First-principles data

According to DFT (r2SCAN), Al4C6Ti3 [R-3m] has a bulk modulus B of 208 GPa.
According to DFT (r2SCAN), L12 Pd3Sn [Pm-3m] has an unscreened Drude ħω_p of 2.17 eV, a ħω of the lowest plasmon of 21.37 eV, a −Re(ε)/Im(ε) at a wavelength of 633 nm of 0.37, a percentage of solar radiation absorbed by an opaque slab of 34 %, a luminous transmittance T_lum for a 10 nm thin film of 16 % and an absorptive part ε2 of the interband dielectric function averaged from 800 to 2500 nm of 49.